First-principles data

## monoclinic VTiW$_2$S$_5$Te$_3$ in Cm
r2SCAN+D3(BJ) results
alloy formation enthalpy from the Cm parent compounds W$_2$V$_2$S$_5$Te$_3$ and W$_2$Ti$_2$S$_5$Te$_3$: 3.658 meV atom⁻¹